Calculated properties

Crystal	Space group	Case	Functional	Volume per atom [Å³ per atom]
ZnSiSe3	R-3	-	rev-vdW-DF2	21.8
CsAg₂Cl₃	Immm	-	SevenNet-l3i5 (machine-learned potential)	29.4
HfNi₆Sn	P6̄m2	-	r2SCAN	12.5
A15 Mo₃Ir	-	-1% uniaxial strain along [111]	PBEsol	15.0